Calculated properties

tetragonal LaRh2Ga2 in P4/nmm, #129
functional: r²SCAN
phonon energy at which the cumulative resistivity at 77 K reaches 50% of its total: 5.0 meV

Cu6AlGe in Pmm2
functional: r²SCAN
phonon energy at which the cumulative resistivity at 77 K reaches 50% of its total: 14 meV

orthorhombic HfTi2N in Cmmm, #65
functional: r²SCAN
phonon energy at which the cumulative resistivity at 77 K reaches 50% of its total: 17 meV

1T-RhTe2 in P-3m1
functional: r²SCAN
phonon energy at which the cumulative resistivity at 77 K reaches 50% of its total: 7.9 meV

A15 V3Sb
functional: r²SCAN
phonon energy at which the cumulative resistivity at 77 K reaches 50% of its total: 24 meV

D022-TiGa3
functional: r²SCAN
phonon energy at which the cumulative resistivity at 77 K reaches 50% of its total: 17 meV

orthorhombic TiTaB2 in Amm2, #38
functional: PBEsol + SOC
phonon energy at which the cumulative resistivity at 77 K reaches 50% of its total: 20 meV

hexagonal ThRh2 in P63/mmc, #194
functional: r²SCAN
phonon energy at which the cumulative resistivity at 77 K reaches 50% of its total: 8.5 meV

tetragonal Sr2CuO4 in I4/mmm, #139
functional: r²SCAN
phonon energy at which the cumulative resistivity at 77 K reaches 50% of its total: 26 meV

tetragonal Pt5ZnAs in P4/mmm, #123
functional: r²SCAN
phonon energy at which the cumulative resistivity at 77 K reaches 50% of its total: 7.9 meV

orthorhombic TiP2 in Pnma, #62
functional: r²SCAN
phonon energy at which the cumulative resistivity at 77 K reaches 50% of its total: 22 meV

trigonal NiCuSb2 in P-3m1, #164
functional: r²SCAN
phonon energy at which the cumulative resistivity at 77 K reaches 50% of its total: 12 meV

tetragonal Sc2O in I41/amd, #141
functional: r²SCAN
phonon energy at which the cumulative resistivity at 77 K reaches 50% of its total: 21 meV

orthorhombic Sc3NiC4 in Immm, #71
functional: r²SCAN
phonon energy at which the cumulative resistivity at 77 K reaches 50% of its total: 25 meV

TaW in Cmmm
functional: PBEsol + SOC
phonon energy at which the cumulative resistivity at 77 K reaches 50% of its total: 17 meV

fluorite-type PtAl2 in Fm-3m
functional: r²SCAN
phonon energy at which the cumulative resistivity at 77 K reaches 50% of its total: 10 meV

Hf2PSe2 in R-3m
functional: r²SCAN
phonon energy at which the cumulative resistivity at 77 K reaches 50% of its total: 9.8 meV

CaSc2Pd3 in P4/mmm
functional: r²SCAN
phonon energy at which the cumulative resistivity at 77 K reaches 50% of its total: 9.3 meV